Calculations on the reaction [C6H6N]* + Hf(MeCp)2Me2 → Me* + [C6H6N]Hf(MeCp)2Me* (Hf(MeCp)2Me2 = dimethylbis(methylcyclopentadienyl)hafnium) at a full inhibitor layer of aniline (bound by aniline → C6H6N* + ½ H2; 2.7 per nm²) on bare W(110) (1.48 nm² cell) with r²SCAN+rVV10 yield a net Bader charge of the reacting W atom at the TS of 0.12 e, a net Bader charge of the reacting N atom at the TS of -1.22 e, a net Bader charge of the reacting Hf atom at the TS of 2.12 e and a net Bader charge of the reacting C atom at the TS of -0.42 e.